Calculated properties

PW91 run on φ-AgIn2 (I4/mcm), (101) surface, 11.1 Å film finished: work function = 4.0 eV
DFT-PBEsol run on hexagonal Gd2O3(0001) (P-3m1, trigonal), 17.5 Å thick film finished: electron affinity = 2.8 eV [experiment: Gd2O3 (Ia-3): electron affinity 2.5 eV]
DFT-PBE run on Sr3Nb2TiO9 (P-3m1, trigonal), v(Sr)^{0} defect (site 1 of 2), 30-atom host supercell, chemical potentials taken from the elemental phases (remark: doubtful: it includes the strain energy of another functional's geometry) finished: formation energy = 2.8 eV
DFT-PBE run on Ti2VFe3 (P-3m1, trigonal) (remark: doubtful: it includes the strain energy of another functional's geometry) finished: energy of mixing from TiFe and VFe in the Pm-3m structure = 15.75 meV/atom